Computed values

tetragonal Nb14HfO33 (P-4m2) by r²SCAN => E_f -2.83 eV atom⁻¹
tetragonal Mn2Bi2La4O4Te (I4/mmm) by HSE => E_f -2.35 eV atom⁻¹
hexagonal MoO2F (P6_3/m) by r2SCAN+U => E_f -2.18 eV atom⁻¹
monoclinic nickel(II) chlorate (P2_1/c) by r2SCAN+U => E_f -0.29 eV atom⁻¹